DFT results

BaSrPdAg$_3$Ga$_4$ (I2$_1$2$_1$2$_1$, orthorhombic) was studied in MS0 (remark: doubtful: it includes the strain energy of another functional's geometry), where its energy of mixing from Ba2PdAg3Ga4 and Sr2PdAg3Ga4 in the P-4m2 structure equals -0.929 meV/atom.